Ag2ZnSiS4 (space group I-42m) by vdW-DF2 -> lowest ω_opt(Γ) (< 0 if imaginary) 42.31 1/cm
rhombohedral YLa3Ba3O9 (space group R3) by PBEsol -> static dielectric constant ε_0 31.5
ZrMoSe3Te (space group P3m1) by rVV10 -> lowest ω_opt(Γ) (< 0 if imaginary) 17.96 1/cm
tetragonal Ru3Ta (space group I4/mmm), constrained to the WRu3 lattice by r²SCAN -> electronic density of states near the Fermi level (within about 0.2 eV) 0.936 states/eV per atom, average Fermi velocity 4.882 10⁵ m/s, polarization-averaged intraband plasma energy 7.175 eV, ħω_p,ab 7.173 eV, c-axis Drude plasma frequency 7.181 eV, mean ρ_0 × λ over crystal directions 5.694 10⁻¹⁶ Ω m²